First-principles data

crystal; symmetry; system; method; remark; result
In-Ga-Zn oxide (amorphous, 2:2:1 metal atomic ratio); -; In atom (bonded to 6 O at 2.08 to 2.21 Å), non-defective cell, melt-quench realization 1; LAK on r2SCAN geometries; "such values missed their lab check, which had only other elements; a learned potential made the glass"; ¹¹⁵In quadrupolar coupling constant C_Q 66 MHz
In-Ga-Zn oxide (amorphous, 1:4:1 metal atomic ratio); -; "O atom (bonded to 2 In and 1 Ga; 3.99 Å from the defect) at an O vacancy holding one H (charge -1; as H on metal; the missing O was bonded to 1 In and 2 Ga; nearest metals Ga at 1.4 Å, In at 1.9 Å, Ga at 2.1 Å, In at 3.4 Å and Ga at 3.5 Å)"; r2SCAN meta-GGA; "not checked against measurements; a learned potential made the glass; metals trap two of the electrons, and in HSE06 such forms are almost never as stable as charge +1; without the cell's charged background, about 0.2 eV higher per unit of positive charge; with the core hole its sign may differ"; "initial-state contribution to the O 1s binding energy shift from the average over O atoms in the defect-free film -0.96 eV; initial-state O 1s core-level binding energy shift relative to the same atom in the defect-free structure -0.02 eV"
self-trapped holes (a peroxide at charge +2) in amorphous In-Ga-Zn oxide (In:Ga:Zn = 4:1:1); -; on atoms within a few Å of an O site at the top of the valence band, originally bonded to Zn at 1.92 Å, Zn at 1.92 Å, In at 2.04 Å; DD-PBE0; "a learned potential made the glass; not checked against measurements, and a related check on crystals missed; a single hole may be bound too weakly; one site in one model; includes a lasting rearrangement of the glass"; effective Hubbard correlation energy U of the defect -0.83 eV
low-density a-InGaZnO4 model with ρ = 5.53 g·cm⁻³; -; "O atom (bonded to 1 In, 1 Ga and 1 Zn; 3.04 Å from the defect) at an O vacancy holding two H (charge +2; as one H on metal and a hydroxyl; the missing O was bonded to 2 In and 1 Zn; nearest metals In at 2.1 Å, In at 2.1 Å, Zn at 2.6 Å, Zn at 3.6 Å and Zn at 3.6 Å)"; HSE06 on r2SCAN geometries; "such values missed their lab check; a learned potential made the glass"; oxygen-17 quadrupolar coupling C_Q 5.97 MHz
corundum (aluminum oxide); -; substitutional phosphorus impurity at the oxygen site, charge -1, C2 symmetry, atom: the defect's P, with 4 Al as neighbours; PBEsol at r2SCAN's lattice; -; highest single-atom vibrational wavenumber with all other atoms frozen 632 cm⁻¹
silicon-I; -; germanium at an interstitial site, overall spin moment 1 μB when the defect charge is +1, 0 μB when it is 0, metastable arrangement when it is +1; r2SCAN + one-dimensional multiphonon theory with HSE06 coupling; "one charge is never the lowest (negative U); one vibration describes it poorly; such values missed their lab check badly, and real capture can be far faster"; direct non-radiative multiphonon capture cross-section for holes at 300 K, defect initially in charge state 0 1e-14 cm²
single Cl atom on freestanding graphene with a pore formed by removing one C₆ ring and replacing the 6 edge atoms with N; -; at the saddle point for passage through the sheet; r2SCAN+rVV10; -; "distance to the membrane center plane 0.02 Å; Bader charge q on the Cl atom -0.09 e; magnetic moment in the PAW sphere of Cl 0.69 μB; distance from the guest Cl to the nearest N atom in the sheet 2.84 Å; max. atomic displacement (sheet) 0.03 Å; strain energy of the sheet 0.02 eV"
bixbyite indium(III) oxide; -; fluorine at an interstitial site, most stable geometry for each charge state; r2SCAN meta-GGA; not checked against measurements; "min eig(P_ij), elastic dipole tensor, q = -1, E_F − E_VBM = 0 (positive for expansion) 4.2 eV; intermediate principal value of the force dipole tensor (elastic dipole, positive for dilation of the crystal) in the -1 charge state, E_F at the valence band top 8.1 eV; largest principal value of the elastic dipole tensor in charge state -1 with the Fermi level at the VBM (positive for lattice expansion) 8.1 eV"
tetragonal PbTiO3 with Mg replacing Ti at a head-to-tail 90° (101) domain wall; -; defect at (0.5, 0.5, 0.5) in the nonpolar prototype cell, charge -2, areal density on the wall of 1 per 89 Å²; LDA on r2SCAN+rVV10 geometries; "not checked against measurements; the periodic cell distorts the wall's potential step; uncorrected for its images' field, which can attract the wall"; "E_b to the domain wall (positive if attractive) 0.106 eV; energy difference between the two domains (absolute value) 0.010 eV"
monoclinic hafnia; P21/c; substitutional barium impurity at the hafnium site, total magnetic moment 0 μB for q = 0 and 1 μB for q = -1; r2SCAN meta-GGA; one charge is never the lowest (negative U); "mass-weighted atomic displacement between the relaxed 0 and -1 charge states 5.03 amu^½ Å; peak atomic displacement for the 0/-1 charge-state pair 0.48 Å"
zinc-blende aluminum arsenide; -; iron at an interstitial site; r2SCAN meta-GGA; -; "closest iron–arsenic distance, charge state +2 2.46 Å; closest iron–aluminum distance, charge state +1 2.53 Å; closest iron–aluminum distance, charge state 0 2.47 Å"
gaseous SiMe(OEt); -; name: ethoxo(methyl)silicon; ωB97M-V//ωB97X-D3(BJ); "more diffuse functions might bind the anion more; the ion is at best metastable"; "proportion of Si 3p character in the extra electron's orbital in the optimised anion structure 84 %; proportion of O 2p character in the extra electron's orbital in the optimised anion structure 7 %; proportion of the added electron's orbital lying outside the occupied shells of the free atoms at the optimized anion geometry 6 %; RMS orbital radius of the additional electron in the relaxed negative ion 2.3 Å"
non-polar orthorhombic (Pbcn) Hf0.5Zr0.5O2 with Ce on 6.25% of the cation sites; -; clamped to the polar phase's (001) plane at -1% biaxial strain, in its own lowest orientation, one quasi-random Hf15Zr15Ce2O64 cell; HSE06 on r2SCAN+rVV10 geometries; not checked against measurements; total energy difference with respect to the Pca2_1 ferroelectric film 12.6 meV per formula unit
bilayer of α-In2Se3 (fourfold side up) on α-In2Se3 (fourfold side down) in AbBcA AbCcA stacking; -; registry given bottom first, anions in caps; HSE06-D3(BJ) on r2SCAN+rVV10 geometries; "not checked against measurements; sensitive to the layer spacing, which this method didn't relax"; energy relative to AbBcA BcAaB stacking 167.95 meV per unit cell
zinc-blende gallium arsenide; -; arsenic vacancy, q = -1; r2SCAN meta-GGA; "such values missed their lab check; one k-point can split like atoms by about 0.3 eV"; "As 3d ΔBE (initial state, defective minus perfect crystal, 4-atom average at 3.7 Å from the defect center) -0.18 eV; As 3d ΔBE (initial state, defective minus perfect crystal, 8-atom average at 4.0 Å from the defect center) -0.31 eV"
amorphous SiOCN network in which 11% of the atoms are hydrogen (simulation cell Si40O40N18C10H14); -; reaction Si-C + H2 → Si-H + H-C of one molecule with one Si-C bond, for one 1.84 Å bond taken as typical, with C (coordinated to 2 H and 2 Si, at 106°, 113° and 114° to the bond) displaced from the attacked Si (coordinated to 1 O, 2 N and 1 C); rev-vdW-DF2 on r2SCAN+rVV10 geometries; "the same calculation in r2SCAN+rVV10 missed its lab check on reaction energies; the glass is a bond-switching model"; energy of reaction from the separated gas molecule and glass, negative when energetically favored 1.64 eV
gaseous BiPh; -; name: phenylbismuth; ωB97M-V without VV10//ωB97X-D3(BJ); -; dipole moment 0.19 D
Al- and Ta-codoped o-Hf0.5Zr0.5O2 (Pca2₁), Al at 3.12% and Ta at 3.12% of the cation sublattice; -; fully relaxed, single Hf15Zr15AlTaO64 SQS; r2SCAN+rVV10; -; "Ta effective coordination number 6.5; mean bond length around Ta 2.043 Å; O effective coordination number 3.4; mean bond length around O 2.125 Å"
amorphous Ga-Zn mixed oxide with a molar Ga-to-Zn ratio of 1:2; -; "Zn atom (neighbours O at 1.94, 1.95, 1.96 and 1.97 Å; nearest metal Ga at 2.95 Å; 5.21 Å from the defect) at an O vacancy holding one H (charge 0; as H on metal; the missing O was bonded to 1 Ga and 3 Zn; nearest metals Ga at 2.0 Å, Zn at 2.0 Å, Zn at 2.3 Å, Zn at 2.6 Å and Ga at 3.5 Å)"; HSE06 on r2SCAN geometries; "a learned potential made the glass; this form is never the stable one in HSE06"; "s-orbital spin population in the atom's PAW sphere 0.004 electrons; p-projected spin density integrated over the atomic PAW sphere 0.004 electrons; net spin of d character in the atom's projector augmented-wave sphere 0.002 electrons"
pristine Ru(0001); -; one impact of a neutral 25 eV H atom, normally incident on a substrate at 0 K, aimed 0.1 Å off the outermost ruthenium atom, along a line 0.10 Å from top-layer ruthenium and 1.48 Å from ruthenium 2.0 Å beneath the top; r2SCAN molecular dynamics; "the pseudopotentials make the closest collision's repulsion too high; one trajectory, not a mean; leaves out the loss to the electrons, which may be larger"; "depth of the lowest point of the H trajectory below the topmost target atom (negative above it) -0.76 Å; r_min(projectile–Ru) over the trajectory 0.77 Å; maximum recoil energy of any Ru target atom 0.97 eV"
gaseous CrF2; -; name: chromium difluoride; ωB97X-D3(BJ); -; ZPE 0.090 eV
Co2ZrSi2; I4/mmm; -; TASK; not checked against measurements; "Fermi surface area (both spin channels included) 23.8 Å⁻²; average carrier speed at the Fermi level 5.43 ×10⁵ m/s; electronic density of states at the Fermi energy, N(E_F) 0.394 states/(eV atom)"
amorphous Si3N4 with 4.3 NH2 and 4.3 NH per nm²; -; "H2O adsorbed on a full inhibitor layer of acetylacetone (enol) (bound by Hacac + NH2* → C5H7O2* + NH3; 3.4 per nm²), 1.16 nm² cell"; transition-state theory on optB88-vdW//r2SCAN+rVV10; "r2SCAN+rVV10 missed its lab check on layers' densities and losses; one patch of a glass that a learned potential made; the slab has a lower form"; "activation energy for molecular desorption from the Arrhenius equation at 250 °C 0.27 eV; log10 of the molecular desorption rate constant in s⁻¹ at 150 °C 12.1; log10 of the molecular desorption rate constant in s⁻¹ at 250 °C 12.7"
oxygen-vacancy–fluorine complex near the interface of an amorphous HfO2 film on amorphous In3GaZn2O8; -; 5.1 Å from interface 1 on the amorphous HfO2 side; HISS; "one site in one model; shallow levels aren't counted"; stable charge state across the a-In3GaZn2O8 band gap 1 e